orthorhombic H2Se [Pbcm] was studied in r2SCAN+rVV10, where its mean Bader charge (H) equals -0.04 e and its mean Bader charge (Se) equals 0.07 e. Within r2SCAN+rVV10, triclinic Na5H29I2O24 [P-1] is found to have a mean Bader charge (Na) of 0.90 e, a mean Bader charge (H) of 0.62 e, a mean Bader charge (I) of 3.55 e and a mean Bader charge (O) of -1.23 e. orthorhombic BaMoON2 [C2221] was studied in DFT (r2SCAN), where its mean Bader charge (Ba) equals 1.55 e, its mean Bader charge (Mo) equals 2.36 e, its mean Bader charge (O) equals -1.27 e and its mean Bader charge (N) equals -1.32 e. orthorhombic Y2Mg [Pnma] was studied in DFT (r2SCAN), where its mean Bader charge (Y) equals 0.75 e and its mean Bader charge (Mg) equals -1.51 e. Within r2SCAN+rVV10, rhombohedral Cr2Te2Se [R-3m] is found to have a mean Bader charge (Cr) of 1.06 e, a mean Bader charge (Te) of -0.50 e and a mean Bader charge (Se) of -1.12 e. Within DFT (r2SCAN), triclinic Pd2PtSn8 [P-1] is found to have a mean Bader charge (Pd) of -0.74 e, a mean Bader charge (Pt) of -1.19 e and a mean Bader charge (Sn) of 0.33 e. Within DFT (r2SCAN), Al2(PO4)(OH)3 [C2/m] is found to have a mean Bader charge (Al) of 2.61 e, a mean Bader charge (H) of 0.63 e, a mean Bader charge (P) of 3.93 e and a mean Bader charge (O) of -1.58 e. monoclinic C10H10N2O7S2Zn2 [C2/c] was studied in r2SCAN+rVV10, where its mean Bader charge (N) equals -1.36 e, its mean Bader charge (H) equals 0.22 e, its mean Bader charge (Zn) equals 1.35 e, its mean Bader charge (C) equals 0.20 e, its mean Bader charge (O) equals -1.34 e and its mean Bader charge (S) equals 2.62 e. Within DFT (r2SCAN), hexagonal CaGdPd4In2 [P-6m2] is found to have a mean Bader charge (Ca) of 1.40 e, a mean Bader charge (Gd) of 1.63 e, a mean Bader charge (Pd) of -0.91 e and a mean Bader charge (In) of 0.30 e. Within DFT (r2SCAN), monoclinic Na3Hg2F8 [C2/m] is found to have a mean Bader charge (Na) of 0.90 e, a mean Bader charge (Hg) of 1.45 e and a mean Bader charge (F) of -0.70 e. Within DFT (r2SCAN), Ca2Ni3SnGe [Pmma] is found to have a mean Bader charge (Ca) of 1.36 e, a mean Bader charge (Ni) of -0.46 e, a mean Bader charge (Sn) of -0.36 e and a mean Bader charge (Ge) of -0.99 e. Within r2SCAN+rVV10, C14H16F2N2O3 [P-1] is found to have a mean Bader charge (C) of 0.47 e, a mean Bader charge (H) of 0.06 e, a mean Bader charge (O) of -1.21 e, a mean Bader charge (N) of -1.27 e and a mean Bader charge (F) of -0.69 e. Within DFT (r2SCAN), hexagonal DyNiP [P63/mmc] is found to have a mean Bader charge (Dy) of 1.68 e, a mean Bader charge (Ni) of -0.46 e and a mean Bader charge (P) of -1.22 e. Ca4SnS5 [I4] was studied in DFT (r2SCAN), where its mean Bader charge (Ca) equals 1.52 e, its mean Bader charge (Sn) equals 1.05 e and its mean Bader charge (S) equals -1.43 e. Within DFT (r2SCAN), orthorhombic SrNb2S4 [Pbcm] is found to have a mean Bader charge (Sr) of 1.53 e, a mean Bader charge (Nb) of 1.53 e and a mean Bader charge (S) of -1.15 e. tetragonal GdYSe2F2 [P4mm] was studied in DFT (r2SCAN), where its mean Bader charge (Gd) equals 2.03 e, its mean Bader charge (Y) equals 2.12 e, its mean Bader charge (Se) equals -1.22 e and its mean Bader charge (F) equals -0.85 e.